{"compound": "CH3CH* → CH2CH* + H* on Cu(111)", "method": "RPBE//rev-vdW-DF2", "energy barrier for the surface reaction from the adsorbed initial state [eV]": 1.00}
{"compound": "gaseous ZrCl3(NEt2)", "system": "name: trichloro(diethylamido)zirconium", "method": "ωB97M-V//ωB97X-D3(BJ)", "remark": "not checked against measurements", "vertical ionization energy [eV]": 9.05, "adiabatic ionization energy (AIE) [eV]": 8.34, "EA_vert [eV]": 0.43, "adiabatic electron affinity EA_ad [eV]": 1.12, "anion vertical detachment energy [eV]": 1.64}
{"compound": "surface decomposition of CH2NH* to CHNH* + H* on the Si termination of tetragonal-phase WSi2(112)", "method": "rev-vdW-DF2", "C-H bond length in the transition state (breaking bond) [Å]": 1.67, "ν‡ (magnitude of the imaginary frequency, fixed slab) [cm⁻¹]": 808, "net adsorbate charge at the transition state from Bader analysis [e]": -1.47, "zero-point energy contribution to the forward activation barrier [eV]": -0.16}
{"compound": "beta-silicon nitride", "system": "Al-on-Si substitution (AlSi), ground-state structure at each charge state q", "method": "hybrid DFT (HSE06)", "remark": "the supercell may bias an open shell's anisotropy; not checked against measurements", "minimum principal component of the elastic dipole tensor for q = 0 (positive = expansive) [eV]": 4.5, "median of the three elastic dipole tensor eigenvalues for the defect with charge 0 (positive when the crystal tends to expand) [eV]": 7.9, "highest principal component of the elastic dipole tensor, P_max (charge state 0, positive for expansion of the host) [eV]": 11.2}
{"compound": "a-SiOCN (11 at.% H, Si40O40N18C10H14 supercell)", "system": "reaction Si-N + HF → Si-F + H-N of one molecule with one Si-N bond, attack on Si bonded to 3 O and 1 N, at one 1.73 Å bond chosen for a low-energy TS, the leaving N linked to 1 H and 2 Si with angles of 116° and 116° to that bond", "method": "r2SCAN+rVV10", "remark": "barely checked against measurements; the glass is a bond-switching model; probably about 0.2 eV too low, to judge by coupled cluster on molecules; the highest of 2 saddles", "saddle-point energy (isolated molecule + pristine glass taken as zero) [eV]": -0.15, "activation energy Ea from the lowest-energy pre-reaction state at the bond [eV]": 0.68}
{"compound": "elementary step Al(C2H5)3I* → Al(C2H5)2I* + C2H5* on θ-CuAl2(001) with Al termination", "method": "RPBE//rev-vdW-DF2", "remark": "the saddle is mainly another motion than the bond's breaking", "energy barrier for the surface reaction from the adsorbed initial state [eV]": 0.40}
{"compound": "one Sb atom on free-standing graphene with a six-atom hole (one ring) whose 6 rim atoms each carry one F", "method": "RPBE on r2SCAN+rVV10 geometries", "remark": "the same calculation in r2SCAN+rVV10 missed its lab check; the highest hop lies on one face, not in the crossing", "saddle-point energy for permeation relative to the free atom [eV]": 1.91, "energy relative to an adatom on the pristine sheet at the transition state for passing through [eV]": 1.82}
{"compound": "polar Pca2₁ ZrO2 containing Y on 6.25% of cation sites together with compensating O-site vacancies on 1.56% of O sites", "system": "(001) film with εxx = εyy = 0% in the film plane, one Zr30Y2O63 SQS supercell, homogeneous reversal via space group Pbcm, O atoms traversing the cation planes", "method": "r2SCAN+rVV10", "transition-state volume per cation [Å^3]": 33.48, "computed electronic band gap (at the transition state) [eV]": 3.64}
{"compound": "Ru(0001) with 4.0 Cl/nm² on the terrace", "system": "etch step *RuCl3 + *Cl → RuCl4(g) (the Ru is an adatom, and takes Cl from the terrace), 1.01 nm^2 surface supercell", "method": "rev-vdW-DF2//r2SCAN+rVV10", "remark": "not checked against measurements; a structure isn't fully relaxed; the open-shell product is less sure", "energy of the desorbed gaseous product relative to its adsorbed state [eV]": 6.05, "desorption energy of the gas-phase product from its most stable adsorbed configuration found [eV]": 6.16}
{"compound": "bare TiN(100) surface", "system": "reaction [C2H3O2]* + Mo(NtBu)2(NMe2)2 → NMe2* + [C2H3O2]Mo(NtBu)2(NMe2)* (Mo(NtBu)2(NMe2)2 = bis(tert-butylimido)bis(dimethylamido)molybdenum) at a full inhibitor layer of acetic acid (bound by AcOH → C2H3O2* + ½ H2; 5.6 per nm²), less one molecule per cell,, lateral cell area 1.78 nm², under 10 Pa of gas", "method": "transition-state theory on r2SCAN+rVV10", "remark": "not checked against measurements; other bonds change too; the product can fall back, so it assumes a further step that takes 1 s; with estimated vibrations", "log10 of the net rate per site in s⁻¹ at 150 °C, ignoring competing reactions": -19.6, "log10 of the net rate per site in s⁻¹ at 250 °C, ignoring competing reactions": -18.1, "log10 of the net rate per site in s⁻¹ at 350 °C, ignoring competing reactions": -18.2}
{"compound": "atomic S adsorbed on amorphous Al2O3 with 7.2 OH per nm²", "system": "coverage 0.90 per nm², reacted: SOH (with OH from the surface, on Al)", "method": "rev-vdW-DF2//r2SCAN+rVV10", "remark": "not checked against measurements; one small patch, and a learned potential made the glass; the surface is metastable, as it has a lower form; other products may be lower", "reactive chemisorption energy, gas-phase reference (negative = exothermic) [eV]": -1.71}
{"compound": "AlCl3 adsorbed on hydroxylated anatase TiO2(001), with 4.7 terminal OH per nm²", "system": "coverage 0.78 per nm², intact", "method": "RPA+rSE@PBEsol//r2SCAN+rVV10", "remark": "not checked against measurements; the real surface's reconstruction is left out; counts from the monomer, though the vapour can be largely dimers", "adsorption energy, negative when adsorption is favourable [eV]": -2.13}
{"compound": "amorphous In-Ga oxide (In:Ga = 3:1)", "system": "O atom (bonded to 4 In; 3.97 Å from the defect) at interstitial H (charge -1; as H on metal; nearest metals Ga at 1.5 Å, In at 2.3 Å, In at 2.5 Å, In at 3.3 Å and Ga at 3.4 Å)", "method": "DFT (r2SCAN)", "remark": "not checked against measurements; a learned potential made the glass; usually not the lowest form at this charge; includes a lasting rearrangement of the glass; without the cell's charged background, about 0.2 eV higher per unit of positive charge; with the core hole its sign may differ", "initial-state ΔBE(O 1s) vs. the O mean in the defect-free film [eV]": -0.29, "initial-state contribution to the O 1s binding energy shift, referenced to the same atom with no defect present [eV]": -0.32}
{"compound": "bare, unpassivated amorphous InGaZnO4", "system": "C atom (in C4H10Ga; bonded to 2 H, C and Ga; C-C 1.53 Å, C-Ga 1.96 Å) of reacted GaEt3 (split into C4H10Ga (on O) and C2H5 (on Ga)), at a coverage of 0.86/nm²", "method": "PBEsol ΔSCF on r2SCAN+rVV10 geometries", "remark": "not checked against measurements; one small patch, and a learned potential made the glass; other products may be lower", "core-level C 1s binding-energy shift (relative to C bonded to 2 H, C and Ga in gaseous GaEt3) [eV]": -0.48}
{"compound": "reaction Ti(N(CH3)2)2Cl2* + H* → Ti(N(CH3)2)2Cl* + HCl* on Al-terminated γ-TiAl(110)", "method": "rev-vdW-DF2", "remark": "this method missed its lab check", "energy barrier measured from the isolated adsorbed reactants [eV]": 2.37}
{"compound": "a-InGaZnO (In:Ga:Zn = 10:1:1)", "system": "10 non-hydroxyl O atoms (those within 4 Å of the defect) at interstitial H (charge -1; as a hydroxyl; nearest metals Zn at 2.5 Å, In at 2.6 Å, In at 2.6 Å, In at 3.0 Å and In at 3.3 Å)", "method": "DFT (r2SCAN)", "remark": "not checked against measurements; a learned potential made the glass; it may ionize in a larger cell; metals trap two of the electrons, and in HSE06 such forms are almost never as stable as charge +1; without the cell's charged background, about 0.2 eV higher per unit of positive charge", "site-averaged initial-state O 1s CLBE shift relative to the same sites without the defect [eV]": -0.06}
{"compound": "Ni(CO)2* → Ni(CO)* + CO* on Ni(111)", "method": "RPBE//rev-vdW-DF2", "remark": "this method puts whole depositions too far uphill", "ΔrE for separately adsorbed species [eV]": 0.01}
{"compound": "gaseous Co(NMe2)", "system": "name: (dimethylamido)cobalt", "method": "CCSD(T)//ωB97X-D3(BJ)", "remark": "not checked against measurements; a ground state's spin is unsure", "adiabatic ionization energy (AIE) [eV]": 6.81, "EA_vert [eV]": 0.92, "adiabatic electron affinity EA_ad [eV]": 1.02}
{"compound": "OH-terminated amorphous HfO2 (6.7 OH nm⁻²)", "system": "reaction OH* + HCOOH → O2CH* + H2O, lateral cell area 1.19 nm², under 10 Pa of gas", "method": "transition-state theory on optB88-vdW//r2SCAN+rVV10", "remark": "r2SCAN+rVV10 missed its lab check on sticking probabilities; an upper limit; no saddle was found; one patch of a glass that a learned potential made", "lg of the reactive collision probability at the surface at 250 °C": 0.0}
{"compound": "reaction cod* → cyclo[CH2CH2CHCHCH2CHCHCH]* + H* on Rh(111)", "system": "cod: 1,5-cyclooctadiene", "method": "optB88-vdW//rev-vdW-DF2", "remark": "the same calculation in rev-vdW-DF2 missed its lab check", "energy barrier for the surface reaction from the adsorbed initial state [eV]": 0.31, "saddle-point energy with respect to the gaseous reactant [eV]": -1.64}
{"compound": "H interstitial in amorphous In-Ga-Zn-O (In:Ga:Zn = 1:3:2)", "system": "168-atom supercell, sample 5, EF at the CBM, referenced to ½H2", "method": "HISS", "remark": "a learned potential made the glass; not checked against measurements", "minimum formation energy among the sites for charge +1 [eV]": -0.45, "formation energy E_f at the most favorable site for charge -1, with the -1 state restricted to the hydride [eV]": 0.26}
{"compound": "CH2CCH* → CH2CC* + H* on Ir(211)", "method": "RPBE//rev-vdW-DF2", "energy barrier for the surface reaction from the adsorbed initial state [eV]": 0.43}
{"compound": "a-InGaZnO (In:Ga:Zn = 1:3:6)", "system": "Zn atom (with a share of the trapped electrons; neighbours O at 2.03, 2.03 and 2.05 Å; nearest metal Zn at 2.49 Å; 2.82 Å from the defect) at an O vacancy holding one H (charge -1; as H on metal; the missing O was bonded to 1 In and 2 Zn; nearest metals Zn at 1.8 Å, In at 2.1 Å, Zn at 2.8 Å, Zn at 2.8 Å and Zn at 3.0 Å)", "method": "HSE06 on r2SCAN geometries", "remark": "such values missed their lab check; a learned potential made the glass; it may ionize in a larger cell; metals trap two of the electrons, and in HSE06 such forms are almost never as stable as charge +1; the sign means little, as η is near 1", "⁶⁷Zn NMR quadrupolar coupling parameter C_Q [MHz]": -12.1, "asymmetry parameter η of the electric field gradient tensor": 0.86}
{"compound": "c-silicon", "system": "complex formed by a substitutional Al dopant and a substitutional As dopant (AlSi–AsSi), ground-state structure at each charge state q", "method": "DFT (r2SCAN)", "relaxation volume in charge state 0 [Å^3]": 6.9, "rate of change of formation energy with (001) in-plane biaxial tensile strain at charge 0 [meV/%]": -53, "strain sensitivity of the defect formation energy under [110] uniaxial tensile stress, signed minimum over orientations (q = 0) [meV/%]": -27, "maximum ∂E_form/∂ε over orientations, uniaxial tension along [110] with lateral relaxation, charge state 0 [meV/%]": -23}